Computed values

Q: What does optB88-vdW//rev-vdW-DF2 give for the reaction Ru(MeCp)* + O* → Ru(cyclo[C(CH2)CHCHCHCH])* + OH* on Ru(0001) (remark: this method puts whole depositions too far uphill)?
A: The ΔE<sub>rxn</sub> (species adsorbed separately) is 0.83 eV.

Q: What does CCSD(T)//PBE0-D3(BJ) give for the gas-phase reaction Se(SiMe3)2 + NH3 → Se(SiMe3)(NH2) + SiHMe3 (remark: not checked against measurements; a lower saddle may have been missed; the barrier from the reactants' complex may be much higher)?
A: The one-step activation enthalpy at 298 K relative to the separated reactants is 396.6 kJ mol⁻¹.